Calculated properties

B1 Ba1 Ga1 H2 O3 [P6₃/m, no. 176] / r2SCAN meta-GGA / computed width of the largest electronic gap close to EF: 4.106 eV / computed E_gap (HOMO-LUMO): 4.106 eV
cristobalite-type BPO4 [I-4], neutral O vacancy, 30-atom cell / HSE06@PBE / computed width of the largest electronic gap close to EF: 8.208 eV / computed E_gap (HOMO-LUMO): 8.208 eV
Cs2 I3 Rb1 [I4/mmm, no. 139], Rb_Cs[0] defect, 30-atom cell / HSE06+D3(BJ) / computed width of the largest electronic gap close to EF: 4.939 eV / computed E_gap (HOMO-LUMO): 4.939 eV
Te5Se [P2] / mBJ / computed width of the largest electronic gap close to EF: 0.478 eV / computed E_gap (HOMO-LUMO): 0.478 eV
As1 Cs2 P1 Si1 [Ima2, no. 46] / HSE06@PBE / computed width of the largest electronic gap close to EF: 1.927 eV / computed E_gap (HOMO-LUMO): 1.927 eV
K1 O3 Ta1 [P4/mmm, no. 123], N_O defect (site 1 of 2), under -1% of biaxial strain in the (001) plane, 1 in 18 / DFT (PBE) / computed width of the largest electronic gap close to EF: 1.289 eV / computed E_gap (HOMO-LUMO): 0.281 eV [experimental value: undoped K1 O3 Ta1 (perovskite): band gap = 3.5 eV (indirect)]
InAl3N4 [P3m1], neutral In vacancy, 32-atom cell / DFT (PBE) (remark: doubtful: the moment doesn't fit the electron count, so bands are partly filled on this k-mesh) / computed width of the largest electronic gap close to EF: 0.896 eV / computed E_gap (HOMO-LUMO): 0.000 eV
O4 Si1 Ti1 [C2, no. 5], Zr_Ti defect, 1 in 6 / SCAN / computed width of the largest electronic gap close to EF: 4.263 eV / computed E_gap (HOMO-LUMO): 4.263 eV
Br1 Cl5 Li6 [P2/m, no. 10], F_Cl defect (site 2 of 3), 1 in 10 / HSE06@PBE / computed width of the largest electronic gap close to EF: 5.961 eV / computed E_gap (HOMO-LUMO): 5.961 eV
Li3 Nb1 S2 Te2 [Cmm2, no. 35], S_Te[0] defect, 32-atom cell / DFT (PBEsol) / computed width of the largest electronic gap close to EF: 1.192 eV / computed E_gap (HOMO-LUMO): 1.192 eV
alpha-WO₃ [P4/nmm, no. 129], Hᵢ[0] defect, 32-atom cell / HSE06@PBE / computed width of the largest electronic gap close to EF: 1.699 eV / computed E_gap (HOMO-LUMO): 1.699 eV / net spin magnetic moment per cell: 1 μB / largest local magnetic moment (spin contribution): 0.261 μB [experimental value: undoped WO3 (phase not stated): band gap = 2.7 eV (indirect, approximate)]
Al3 As1 P2 [P1, no. 1], Alᵢ[0] defect, 24-atom cell / HSE06+D3(BJ) / computed width of the largest electronic gap close to EF: 0.982 eV / computed E_gap (HOMO-LUMO): 0.000 eV